Simulation summary

crystal & symmetry & system & method & result \\
\hline
trigonal NbMoCN & P3m1 & +2% uniaxial strain along [1-100] & PBEsol & cell parameter a 2.944 angstrom; lattice constant c 5.729 angstrom; crystallographic density Dx 8.418 g/cm^3; mean NN distance 2.193 angstrom; distance from niobium to the closest atom in its first coordination shell 2.216 angstrom; longest Nb–neighbour distance in the first coordination sphere 2.254 angstrom \\
rhombohedral ScBi₂FeO₆ & R3 & +1% biaxial strain in the (0001) plane & PBEsol & cell parameter a 5.700 angstrom; lattice constant c 13.95 angstrom; crystallographic density Dx 7.802 g/cm^3; mean NN distance 2.065 angstrom; distance from bismuth to the closest atom in its first coordination shell 2.279 angstrom; longest Bi–neighbour distance in the first coordination sphere 2.512 angstrom \\
tetragonal ordered Mg₀.₅Cd₀.₅O & P4/mmm & - & PBE & cell parameter a 3.241 angstrom; lattice constant c 4.580 angstrom; crystallographic density Dx 5.825 g/cm^3; mean NN distance 2.290 angstrom \\
trigonal ordered MoSe₁.₅Te₀.₅ & P3m1 & +0.5% uniaxial strain along [11-20] & PBE+D3(BJ) & cell parameter a 3.333 angstrom; lattice constant c 12.95 angstrom; crystallographic density Dx 7.393 g/cm^3; mean NN distance 2.561 angstrom; distance from selenium to the closest atom in its first coordination shell 2.527 angstrom; longest Se–neighbour distance in the first coordination sphere 2.543 angstrom \\
CoNi4Si10 & R-3m & -0.75% uniaxial strain along [0001] & r2SCAN & cell parameter a 3.793 angstrom; lattice constant c 46.04 angstrom; crystallographic density Dx 4.989 g/cm^3; mean NN distance 2.293 angstrom; distance from nickel to the closest atom in its first coordination shell 2.291 angstrom; longest Ni–neighbour distance in the first coordination sphere 2.359 angstrom \\
HfZrO4 & Pmmn & at 8 GPa & PBEsol & cell parameter a 3.534 angstrom; b 3.534 angstrom; lattice constant c 10.13 angstrom; crystallographic density Dx 8.761 g/cm^3; mean NN distance 2.065 angstrom; mean Zr-site bond distance (CN = 4) 2.071 angstrom \\
rhombohedral Mg₂GeSiO₆ & R3 & +2% biaxial strain in the (0001) plane & PBEsol & cell parameter a 4.959 angstrom; lattice constant c 13.52 angstrom; crystallographic density Dx 4.243 g/cm^3; mean NN distance 1.872 angstrom; distance from silicon to the closest atom in its first coordination shell 1.794 angstrom; longest Si–neighbour distance in the first coordination sphere 1.860 angstrom \\
orthorhombic InGaAlAs₃ & Imm2 & - & PBE & cell parameter a 4.158 angstrom; b 4.164 angstrom; lattice constant c 17.68 angstrom; crystallographic density Dx 4.734 g/cm^3; mean NN distance 2.523 angstrom \\